Simulation summary

optPBE-vdW gives BaCuGe$_{3}$ (barium copper germanide) (I4mm, tetragonal) a calculated band gap of 0.00 eV.